Computed values

When OPbS (P4/nmm, #129) is calculated with r2SCAN+rVV10, the mean atomic volume is 17 Å³/atom.